Computed values

HfSnWGeO₈ (Imm2) | DFT (PBE) (remark: doubtful: it includes the strain energy of another functional's geometry) | HfSn₂GeO₈–HfW₂GeO₈ mixing energy (Immm endmembers as reference): 19.93 meV atom⁻¹